Calculated properties

At the r2SCAN meta-GGA level, Ho3O2Se in P-3m1 shows a ΔEf of -2.57 eV per atom.